Simulation summary

the reaction cyclo[C(CHCH)CHCHCHCH]* + O* → cyclo[C(CHC)CHCHCHCH]* + OH* on Ru(10-11); optB88-vdW//rev-vdW-DF2 (remark: not checked against measurements); reaction energy with each species adsorbed separately: 0.22 eV